{"compound": "Pt2FePd5", "space_group": "I4/mmm, no. 139", "method": "HSE06", "volume per atom [A^3/atom]": 15}
{"compound": "SnF3", "space_group": "Fm-3m, no. 225", "method": "r2SCAN", "low-frequency dielectric constant": 9}
{"compound": "HfCuSi2", "space_group": "P4/nmm, no. 129", "method": "r2SCAN", "unit-cell edge length a [angstrom]": 3.663, "unit cell dimension c [angstrom]": 8.976, "mass per unit volume [g/cm3]": 8.224, "mean nearest-neighbour (NN) spacing [angstrom]": 2.523, "experiment": "a = 3.732, c = 8.99 Å (AsCuSiZr type, X-ray diffraction)"}
{"compound": "Mg3N2", "space_group": "P63/mmc", "system": "+3% biaxial strain in the (0001) plane", "method": "PET-MAD-S 1.6 (machine-learned potential)", "volume per atom [A^3/atom]": 13}
{"compound": "FrBrCl", "space_group": "C2/m, no. 12", "system": "under 2 GPa", "method": "MS2", "calculated lowest direct bandgap [eV]": 2.667}
{"compound": "Mg2SnZn2O5", "space_group": "R3m", "method": "MACE-MPA-0 (machine-learned potential)", "formation energy per atom [eV per atom]": -1.9}
{"compound": "Sc2AsPO6", "space_group": "R3m, no. 160", "method": "r2SCAN", "volume per atom [A^3/atom]": 14}
{"compound": "BSiPN4", "space_group": "R3, no. 146", "method": "optPBE-vdW", "volume per atom [A^3/atom]": 12}